Relaxed structures from a DFT study of interstitial W at the 90° Shockley partial in Si (Fd-3m)

They can include metastable forms and reference structures, such as a clean host or a free molecule. Learned potentials proposed many of the starting structures, and made any amorphous part.

The defect in the dipole's cell (Si576W, charge +1, net moment 1 μB), relaxed in r2SCAN:
577
Lattice="18.8433 -18.9121 -0.0004 21.0148 18.9121 -0.0003 0 0 15.3992" pbc="T T T"
Si 16.459 -12.991 0.05
Si 23.086 -12.989 0.047
Si 18.675 -12.203 0.043
Si 25.258 -12.153 0.038
Si 11.935 -9.846 0.036
Si 18.639 -9.844 -0.001
Si 14.173 -9.047 0.002
Si 9.707 -5.789 0.049
Si 26.254 9.058 0.005
Si 28.494 9.856 0.033
Si 15.173 12.17 0.033
Si 21.757 12.212 0.04
Si 17.349 12.996 0.041
Si 21.013 -16.151 0.106
Si 16.563 -15.35 0.098
Si 7.476 -6.656 0.054
Si 9.697 -3.372 0.07
Si 31.799 -2.881 0.105
Si 5.072 -2.749 0.112
Si 35.365 2.749 0.105
Si 8.646 2.899 0.13
Si 30.828 3.378 0.128
Si 4.345 3.57 0.105
Si 30.736 5.785 0.053
Si 32.958 6.669 0.05
Si 23.971 12.999 0.05
Si 17.257 15.346 0.094
Si 23.875 15.359 0.096
Si 19.43 16.16 0.102
Si 37.966 -0.394 0.191
Si 2.488 0.404 0.198
Si 4.744 -0.392 0.265
Si 35.712 0.396 0.252
Si 31.403 -0.568 0.446
Si 9.09 0.62 0.534
Si 29.143 -0.607 1.418
Si 11.359 0.63 1.423
W 29.348 1.82 1.591
Si 15.738 -0.396 1.688
Si 24.623 0.395 1.696
Si 26.381 -5.909 1.848
Si 26.444 -3.564 1.816
Si 13.147 -3.474 1.824
Si 19.889 -3.547 1.827
Si 28.673 -2.884 1.823
Si 15.447 -2.742 1.818
Si 22.122 -2.744 1.817
Si 22.375 -0.395 1.753
Si 17.999 0.395 1.75
Si 18.275 2.744 1.811
Si 24.889 2.733 1.828
Si 11.773 2.912 1.783
Si 27.146 3.491 1.845
Si 13.987 3.599 1.799
Si 20.508 3.552 1.822
Si 14.05 5.938 1.84
Si 15.294 -9.842 1.932
Si 21.951 -9.839 1.919
Si 28.521 -9.792 1.864
Si 17.526 -9.058 1.919
Si 24.148 -9.03 1.908
Si 30.74 -6.779 1.857
Si 17.555 -6.695 1.876
Si 24.171 -6.683 1.868
Si 13.085 -5.856 1.88
Si 19.788 -5.905 1.867
Si 20.624 5.91 1.864
Si 27.338 5.868 1.891
Si 29.597 6.626 1.95
Si 16.256 6.705 1.862
Si 22.855 6.704 1.875
Si 9.686 6.803 1.859
Si 16.281 9.048 1.904
Si 22.896 9.066 1.917
Si 11.904 9.815 1.862
Si 18.478 9.853 1.915
Si 25.127 9.851 1.931
Si 17.704 -16.145 2.029
Si 19.9 -15.348 2.023
Si 13.091 -13.017 1.984
Si 19.79 -12.992 1.974
Si 15.324 -12.214 1.971
Si 21.988 -12.195 1.966
Si 10.814 -9.028 1.96
Si 10.827 -6.622 1.962
Si 32.919 -5.975 1.96
Si 6.32 -5.887 1.984
Si 32.867 -3.641 2.029
Si 6.248 -3.514 2.024
Si 35.01 -2.778 2.033
Si 8.468 -2.649 2.032
Si 5.441 2.769 2.04
Si 34.236 3.525 2.042
Si 7.568 3.663 2.042
Si 7.508 5.995 1.968
Si 29.608 9.033 1.958
Si 18.446 12.206 1.962
Si 25.108 12.221 1.97
Si 20.643 13.002 1.972
Si 20.542 15.357 2.02
Si 22.738 16.152 2.029
Si 1.42 -0.401 2.117
Si 39.027 0.408 2.115
Si 32.024 2.6 2.064
Si 34.669 -0.437 2.202
Si 5.809 0.422 2.213
Si 8.088 -0.311 2.394
Si 32.387 0.266 2.375
Si 12.371 -0.304 3.418
Si 27.93 0.356 3.461
Si 25.68 -0.384 3.606
Si 14.664 0.406 3.589
Si 23.193 -3.531 3.745
Si 18.806 -2.754 3.748
Si 25.413 -2.735 3.727
Si 12.025 -2.646 3.741
Si 19.067 -0.402 3.685
Si 21.318 0.407 3.69
Si 14.991 2.751 3.716
Si 17.212 3.54 3.74
Si 10.772 3.761 3.733
Si 18.64 -9.842 3.849
Si 25.226 -9.823 3.838
Si 20.855 -9.049 3.839
Si 27.422 -9.048 3.792
Si 14.195 -6.671 3.81
Si 20.882 -6.691 3.797
Si 27.426 -6.728 3.775
Si 29.646 -6.059 3.775
Si 16.449 -5.905 3.796
Si 23.096 -5.887 3.787
Si 29.669 -3.754 3.761
Si 16.546 -3.542 3.75
Si 28.322 2.665 3.776
Si 21.577 2.759 3.752
Si 23.828 3.553 3.761
Si 17.319 5.897 3.782
Si 23.96 5.914 3.795
Si 10.778 6.066 3.772
Si 12.997 6.744 3.769
Si 19.534 6.7 3.794
Si 26.214 6.686 3.812
Si 13.001 9.065 3.789
Si 19.57 9.058 3.836
Si 15.198 9.838 3.832
Si 21.784 9.852 3.848
Si 16.461 -12.99 3.903
Si 23.085 -12.991 3.897
Si 18.676 -12.201 3.893
Si 25.257 -12.156 3.887
Si 11.927 -9.853 3.884
Si 14.167 -9.053 3.852
Si 7.477 -6.656 3.903
Si 9.707 -5.788 3.899
Si 9.697 -3.372 3.92
Si 30.718 3.366 3.891
Si 30.712 5.79 3.877
Si 32.948 6.657 3.903
Si 26.252 9.065 3.852
Si 28.494 9.856 3.883
Si 15.171 12.172 3.881
Si 21.756 12.212 3.891
Si 17.348 12.996 3.894
Si 23.971 12.999 3.901
Si 23.876 15.359 3.946
Si 21.012 -16.153 3.957
Si 16.58 -15.348 3.951
Si 31.794 -2.893 3.977
Si 5.072 -2.749 3.962
Si 37.963 -0.398 4.048
Si 2.488 0.403 4.048
Si 35.389 2.748 3.975
Si 8.647 2.899 3.98
Si 4.344 3.569 3.955
Si 17.256 15.345 3.953
Si 19.43 16.158 3.955
Si 4.744 -0.393 4.114
Si 35.708 0.392 4.111
Si 31.33 -0.618 4.357
Si 9.091 0.62 4.384
Si 29.058 -0.602 5.243
Si 11.36 0.63 5.274
Si 15.736 -0.396 5.54
Si 28.644 -2.886 5.638
Si 22.389 -0.386 5.611
Si 17.996 0.395 5.604
Si 24.642 0.412 5.562
Si 11.773 2.912 5.633
Si 13.986 3.599 5.649
Si 28.521 -9.795 5.715
Si 30.742 -6.786 5.712
Si 17.557 -6.693 5.726
Si 24.164 -6.691 5.716
Si 13.085 -5.855 5.73
Si 19.79 -5.902 5.717
Si 26.37 -5.92 5.693
Si 26.431 -3.581 5.654
Si 13.147 -3.474 5.674
Si 19.895 -3.543 5.677
Si 15.446 -2.742 5.669
Si 22.13 -2.736 5.668
Si 18.27 2.744 5.665
Si 24.953 2.756 5.664
Si 27.247 3.531 5.708
Si 20.502 3.552 5.68
Si 14.05 5.938 5.69
Si 20.624 5.911 5.715
Si 27.334 5.901 5.737
Si 16.255 6.705 5.711
Si 22.856 6.704 5.725
Si 9.686 6.801 5.709
Si 11.904 9.81 5.714
Si 13.091 -13.023 5.832
Si 19.79 -12.993 5.824
Si 15.319 -12.213 5.819
Si 21.987 -12.197 5.815
Si 15.294 -9.841 5.781
Si 21.948 -9.843 5.769
Si 17.526 -9.057 5.769
Si 10.817 -9.025 5.81
Si 24.144 -9.035 5.757
Si 10.828 -6.62 5.812
Si 32.921 -5.984 5.814
Si 6.321 -5.887 5.834
Si 7.508 5.994 5.819
Si 29.603 6.625 5.805
Si 16.28 9.049 5.753
Si 29.614 9.032 5.806
Si 22.896 9.067 5.768
Si 18.477 9.852 5.766
Si 25.127 9.851 5.782
Si 18.445 12.205 5.814
Si 25.108 12.221 5.82
Si 20.642 13.002 5.822
Si 17.708 -16.144 5.884
Si 19.903 -15.348 5.875
Si 32.871 -3.654 5.89
Si 6.249 -3.514 5.873
Si 35 -2.766 5.886
Si 8.469 -2.649 5.881
Si 31.955 2.629 5.866
Si 5.441 2.769 5.89
Si 34.179 3.517 5.864
Si 7.568 3.663 5.892
Si 20.542 15.357 5.872
Si 22.738 16.152 5.879
Si 1.421 -0.401 5.968
Si 39.029 0.408 5.966
Si 34.628 -0.421 6.052
Si 5.811 0.422 6.063
Si 8.089 -0.311 6.244
Si 32.339 0.298 6.225
Si 12.371 -0.304 7.269
Si 28.047 0.31 7.26
Si 25.75 -0.395 7.44
Si 14.664 0.407 7.441
Si 19.071 -0.4 7.536
Si 21.323 0.41 7.542
Si 27.422 -9.045 7.641
Si 20.884 -6.69 7.646
Si 27.426 -6.725 7.622
Si 29.644 -6.046 7.621
Si 16.452 -5.903 7.646
Si 23.098 -5.886 7.636
Si 29.652 -3.739 7.585
Si 16.549 -3.54 7.6
Si 23.2 -3.53 7.594
Si 18.81 -2.751 7.598
Si 25.422 -2.738 7.571
Si 12.025 -2.646 7.591
Si 28.407 2.649 7.582
Si 14.987 2.751 7.568
Si 21.598 2.761 7.594
Si 17.207 3.541 7.591
Si 23.86 3.556 7.599
Si 10.771 3.76 7.584
Si 17.319 5.897 7.632
Si 23.964 5.917 7.645
Si 10.778 6.066 7.622
Si 12.996 6.743 7.621
Si 19.533 6.7 7.644
Si 13.001 9.063 7.642
Si 16.458 -12.99 7.75
Si 23.086 -12.99 7.747
Si 18.673 -12.202 7.742
Si 25.257 -12.156 7.737
Si 11.932 -9.85 7.734
Si 18.639 -9.842 7.699
Si 25.227 -9.822 7.687
Si 14.171 -9.049 7.701
Si 20.854 -9.049 7.688
Si 14.198 -6.668 7.66
Si 9.708 -5.788 7.749
Si 30.723 5.794 7.742
Si 26.215 6.692 7.669
Si 19.57 9.058 7.686
Si 26.253 9.069 7.704
Si 15.199 9.834 7.684
Si 21.784 9.852 7.698
Si 28.497 9.856 7.732
Si 15.173 12.167 7.734
Si 21.757 12.211 7.741
Si 17.346 12.999 7.744
Si 23.971 13.001 7.75
Si 21.015 -16.152 7.807
Si 16.557 -15.35 7.792
Si 7.478 -6.657 7.753
Si 9.697 -3.372 7.77
Si 31.784 -2.89 7.823
Si 5.073 -2.749 7.812
Si 35.357 2.753 7.807
Si 8.646 2.898 7.83
Si 30.734 3.38 7.757
Si 4.346 3.569 7.805
Si 32.953 6.663 7.752
Si 17.252 15.351 7.802
Si 23.877 15.359 7.795
Si 19.427 16.16 7.804
Si 37.953 -0.395 7.892
Si 2.492 0.403 7.897
Si 4.747 -0.393 7.964
Si 35.693 0.399 7.953
Si 31.339 -0.613 8.224
Si 9.09 0.62 8.234
Si 29.069 -0.615 9.119
Si 11.358 0.63 9.124
Si 15.739 -0.396 9.391
Si 24.678 0.404 9.394
Si 26.37 -5.921 9.542
Si 26.434 -3.582 9.502
Si 13.148 -3.474 9.524
Si 19.899 -3.541 9.526
Si 28.649 -2.894 9.485
Si 15.448 -2.742 9.519
Si 22.136 -2.735 9.516
Si 22.414 -0.387 9.452
Si 18.001 0.395 9.455
Si 18.275 2.744 9.51
Si 24.967 2.749 9.512
Si 11.771 2.913 9.484
Si 27.267 3.488 9.505
Si 13.983 3.6 9.501
Si 20.509 3.552 9.52
Si 14.049 5.939 9.542
Si 15.297 -9.838 9.631
Si 21.948 -9.843 9.618
Si 28.52 -9.793 9.564
Si 17.528 -9.054 9.619
Si 24.144 -9.035 9.607
Si 30.738 -6.778 9.56
Si 17.56 -6.691 9.576
Si 24.165 -6.691 9.565
Si 13.086 -5.854 9.58
Si 19.793 -5.9 9.567
Si 20.625 5.91 9.564
Si 27.34 5.869 9.577
Si 16.255 6.704 9.562
Si 22.857 6.704 9.575
Si 9.685 6.803 9.559
Si 16.281 9.047 9.603
Si 22.897 9.067 9.618
Si 11.902 9.816 9.564
Si 18.477 9.853 9.615
Si 25.126 9.857 9.63
Si 17.699 -16.143 9.725
Si 19.896 -15.348 9.721
Si 13.096 -13.016 9.682
Si 19.789 -12.993 9.673
Si 15.323 -12.208 9.669
Si 21.986 -12.197 9.664
Si 10.817 -9.026 9.66
Si 10.829 -6.621 9.662
Si 32.92 -5.983 9.663
Si 6.322 -5.888 9.684
Si 32.866 -3.653 9.734
Si 6.25 -3.515 9.723
Si 34.995 -2.761 9.734
Si 8.469 -2.649 9.732
Si 31.968 2.658 9.725
Si 5.441 2.769 9.741
Si 34.188 3.525 9.72
Si 7.568 3.663 9.743
Si 7.508 5.995 9.669
Si 29.6 6.629 9.656
Si 29.613 9.034 9.658
Si 18.446 12.206 9.661
Si 25.107 12.225 9.67
Si 20.643 13.002 9.671
Si 20.543 15.358 9.719
Si 22.739 16.151 9.728
Si 1.421 -0.4 9.812
Si 39.03 0.411 9.806
Si 34.633 -0.414 9.904
Si 5.811 0.422 9.913
Si 8.089 -0.311 10.094
Si 32.353 0.321 10.075
Si 12.37 -0.304 11.118
Si 28.056 0.309 11.124
Si 25.76 -0.397 11.293
Si 14.662 0.407 11.289
Si 29.652 -3.733 11.439
Si 16.551 -3.539 11.449
Si 23.203 -3.529 11.444
Si 18.813 -2.752 11.447
Si 25.426 -2.739 11.42
Si 12.024 -2.647 11.441
Si 19.083 -0.401 11.384
Si 21.342 0.406 11.386
Si 28.417 2.65 11.404
Si 14.99 2.75 11.415
Si 21.591 2.758 11.439
Si 17.211 3.541 11.438
Si 23.846 3.55 11.432
Si 10.77 3.762 11.434
Si 18.641 -9.84 11.548
Si 25.227 -9.821 11.537
Si 20.856 -9.047 11.538
Si 27.423 -9.044 11.491
Si 14.199 -6.667 11.509
Si 20.886 -6.689 11.496
Si 27.426 -6.723 11.472
Si 29.644 -6.04 11.475
Si 16.453 -5.902 11.496
Si 23.1 -5.885 11.485
Si 17.319 5.897 11.482
Si 23.965 5.913 11.493
Si 10.777 6.067 11.473
Si 12.995 6.748 11.471
Si 19.534 6.7 11.493
Si 26.217 6.691 11.499
Si 12.999 9.07 11.492
Si 19.57 9.058 11.535
Si 26.254 9.068 11.547
Si 15.199 9.834 11.533
Si 21.784 9.853 11.547
Si 16.565 -15.346 11.644
Si 16.462 -12.987 11.599
Si 23.085 -12.99 11.596
Si 18.676 -12.2 11.592
Si 25.257 -12.155 11.587
Si 11.933 -9.848 11.584
Si 14.172 -9.048 11.551
Si 7.478 -6.657 11.604
Si 9.707 -5.788 11.599
Si 9.697 -3.372 11.62
Si 30.74 3.386 11.619
Si 30.724 5.798 11.592
Si 32.955 6.666 11.601
Si 28.498 9.855 11.584
Si 15.174 12.166 11.58
Si 21.757 12.212 11.59
Si 17.347 12.998 11.591
Si 23.971 12.999 11.602
Si 17.255 15.35 11.645
Si 23.876 15.359 11.646
Si 21.009 -16.152 11.655
Si 31.786 -2.888 11.669
Si 5.072 -2.749 11.661
Si 37.968 -0.394 11.735
Si 2.488 0.404 11.745
Si 35.37 2.759 11.656
Si 8.646 2.899 11.68
Si 4.342 3.569 11.654
Si 19.43 16.16 11.651
Si 4.744 -0.393 11.813
Si 35.719 0.406 11.79
Si 31.359 -0.606 12.066
Si 9.09 0.621 12.085
Si 29.093 -0.598 12.985
Si 11.358 0.63 12.974
Si 15.738 -0.396 13.237
Si 28.649 -2.876 13.339
Si 22.42 -0.39 13.308
Si 17.999 0.395 13.297
Si 24.694 0.395 13.253
Si 11.773 2.912 13.332
Si 27.205 3.538 13.253
Si 13.986 3.599 13.349
Si 28.52 -9.79 13.415
Si 30.737 -6.77 13.414
Si 17.56 -6.691 13.426
Si 24.167 -6.689 13.416
Si 13.086 -5.855 13.43
Si 19.794 -5.901 13.417
Si 26.373 -5.916 13.393
Si 26.436 -3.577 13.355
Si 13.148 -3.474 13.374
Si 19.9 -3.542 13.376
Si 15.447 -2.742 13.367
Si 22.138 -2.738 13.367
Si 18.273 2.744 13.358
Si 24.929 2.747 13.355
Si 20.507 3.552 13.368
Si 14.05 5.938 13.389
Si 20.625 5.91 13.413
Si 27.337 5.905 13.425
Si 16.256 6.705 13.412
Si 22.858 6.703 13.422
Si 9.685 6.805 13.41
Si 11.901 9.822 13.417
Si 13.099 -13.014 13.532
Si 19.79 -12.993 13.523
Si 15.326 -12.207 13.519
Si 21.987 -12.196 13.515
Si 15.298 -9.836 13.481
Si 21.949 -9.842 13.468
Si 17.529 -9.054 13.468
Si 10.818 -9.025 13.511
Si 24.145 -9.033 13.457
Si 10.829 -6.621 13.512
Si 32.923 -5.985 13.51
Si 6.32 -5.887 13.534
Si 7.508 5.996 13.519
Si 29.61 6.623 13.511
Si 16.281 9.048 13.453
Si 29.614 9.031 13.512
Si 22.896 9.066 13.466
Si 25.129 9.846 13.482
Si 18.478 9.852 13.464
Si 18.446 12.205 13.509
Si 25.109 12.218 13.521
Si 20.642 13.003 13.521
Si 17.7 -16.143 13.577
Si 19.897 -15.348 13.573
Si 32.875 -3.656 13.574
Si 6.248 -3.515 13.573
Si 35.004 -2.765 13.578
Si 8.468 -2.649 13.581
Si 31.974 2.655 13.585
Si 5.44 2.769 13.59
Si 34.191 3.529 13.567
Si 7.567 3.664 13.592
Si 20.542 15.358 13.569
Si 22.738 16.153 13.578
Si 1.421 -0.399 13.664
Si 34.671 -0.414 13.735
Si 39.03 0.41 13.658
Si 5.808 0.422 13.762
Si 8.088 -0.311 13.944
Si 32.414 0.333 13.887
Si 12.371 -0.304 14.968
Si 28.011 0.295 14.976
Si 14.664 0.406 15.138
Si 19.071 -0.401 15.228
Si 25.73 -0.425 15.18
Si 21.324 0.408 15.227
Si 28.095 2.68 15.206
Si 27.424 -9.039 15.342
Si 20.881 -6.694 15.347
Si 27.428 -6.716 15.323
Si 29.643 -6.025 15.329
Si 16.452 -5.902 15.345
Si 23.096 -5.893 15.337
Si 29.66 -3.711 15.29
Si 16.548 -3.54 15.298
Si 23.192 -3.54 15.299
Si 18.809 -2.752 15.295
Si 25.414 -2.759 15.278
Si 12.024 -2.647 15.29
Si 14.991 2.751 15.265
Si 21.586 2.759 15.289
Si 17.212 3.54 15.288
Si 23.842 3.554 15.292
Si 10.771 3.761 15.283
Si 17.32 5.897 15.331
Si 23.961 5.914 15.344
Si 10.778 6.066 15.321
Si 12.996 6.744 15.319
Si 19.534 6.7 15.342
Si 13.001 9.065 15.339
Si 25.228 -9.818 15.387
Si 20.853 -9.051 15.388
Si 14.199 -6.667 15.359
Si 26.217 6.675 15.368
Si 19.57 9.058 15.385
Si 15.199 9.836 15.383
Si 21.785 9.852 15.396
